Calculated properties

- InGaSb2 (space group P1), Cm order with 58% unlike pairs: PBEsol cell length a 4.456 angstrom, unit-cell edge length b 7.724 angstrom, cell length c 7.768 angstrom, density 5.636 g cm⁻³, mean nearest-neighbour distance 2.693 angstrom
- monoclinic InBAlN3 (space group P21), -2.4% strain applied along the [010] axis: HSE06@PBE calculated bandgap energy 3.49 eV